First-principles data

OsSi₃Th (102) surface in I4mm; DFT (r2SCAN); γ_surf 1.8 J/m²
CaAlGeH in R-3m, (0001) surface; r2SCAN+rVV10; γ_surf 0.6 J/m²